* orthorhombic ruthenium cobalt nickel silicide RuCoNiSi6(100) surface (space group Imm2, No. 44), 5.7 Å film: GGA-PBE work function 4.8 eV
* Co3NiSi2 (space group P21/m), (010) surface, 7.3 Å film: DFT-LDA work function 5.2 eV
* TiAl4, (100) film, about 11 Å thick ({210} on the underlying cubic axes), with Ga for the outermost Al: GGA-PBE work function 4.4 eV
* monoclinic platinum nickel germanide PtNiGe2(010) surface (space group P2_1/m, No. 11), 3.6 Å film: r2SCAN+rVV10 work function 5.1 eV